First-principles data

## bixbyite indium(III) oxide, defect pair of a molybdenum substitutional on indium and a nitrogen substitutional on oxygen, charge +1, spin 1/2, on the In site with 6 O at a mean 2.19 Å, about C1 symmetry, nucleus: In with 6 O at 2.12 to 2.24 Å, 3.95 Å from the atom with the most spin
DD-PBE0 on HSE06 geometries results
remark: the isotropic part lacks core polarization
A_iso(¹¹⁵In): 53.4 MHz
axial hyperfine parameter b for indium-115 (with A∥ = a + 2b): 1.73 MHz